Computed values

According to r2SCAN+rVV10, the band of the O-H stretch of OH bonded to Hf and Si (one mode per cell) at the reacting site before the step Hf-O-H* + AlMe3 → Hf-O-AlMe2* + CH4 (earlier: HfCl4 binds at O-H and loses Cl as HCl, then H2O replaces the grafted group's Cl with OH, releasing HCl (three times)) on α-cristobalite SiO$_{2}$(101) slab bearing 4.9 single silanols (≡Si-OH) per square nanometer of surface (lateral cell size 1.6 nm²) (remark: such values missed their lab check in r2SCAN+rVV10) has a harmonic frequency of 3693 1/cm, an anharmonic vibrational frequency in the Morse approximation of 3501 1/cm and a harmonic wavenumber after deuteration (H → D) of 2688 1/cm.